DFT results

[r²SCAN] Na3Cd2IrO6 (C2/m): Cd 4d projected DOS at the Fermi level (states/eV per Cd atom) = 0.004, Ir 5d projected DOS at the Fermi level (states/eV per Ir atom) = 0.50, O 2p projected DOS at the Fermi level (states/eV per O atom) = 0.057
[r²SCAN] monoclinic lanthanum nickel carbide La₈Ni₂C (#12): net magnetization = 0.036 T, Fermi-level spin polarization = -1 %
[r2SCAN shifted to the HSE06 gap] monoclinic potassium strontium uranium oxide K₂Sr₂UO₆ (#12): refractive index at 589 nm normal to the ab plane = 1.72, n (E ∥ a, λ = 589 nm) = 1.79, b-axis refractive index at 589 nm = 1.82
[r²SCAN] tetragonal LiCdPS₄ (#82): ⟨q_Bader⟩(Li) = 0.89 e, ⟨q_Bader⟩(Cd) = 0.98 e, ⟨q_Bader⟩(P) = 1.61 e, ⟨q_Bader⟩(S) = -0.87 e
[r²SCAN] monoclinic intermetallic Mg₂Au₄Zn₃ (#12): real part of the dielectric function at 633 nm = -22, Im(ε) at 633 nm = 15
[r2SCAN+U] cubic strontium bismuth copper oxide SrBi₄Cu₃O₁₂ (#204): cell volume per atom = 13 A^3/atom
[r2SCAN+rVV10] monoclinic aluminum telluride AlTe (#12): formation energy = -0.4 eV per atom
[r2SCAN+U] tetragonal MnCrAsO₆ (#102): magnetic moment per atom = 0.0 Bohr magnetons per atom